compound  system  method  remark  quadrupole coupling C_Q of ⁷¹Ga [MHz]
amorphous InGaZnO4 (cooled at 270 K/ps)  Ga atom (bonded to 4 O; 3.45 Å from the defect) at an O vacancy (charge +2; the missing O was bonded to 2 In and 1 Ga; nearest metals Ga at 2.1 Å, In at 2.4 Å, In at 2.8 Å, Ga at 3.5 Å and In at 3.8 Å)  HSE06 on r2SCAN geometries  such values missed their lab check; a learned potential made the glass; includes a lasting rearrangement of the glass  20.7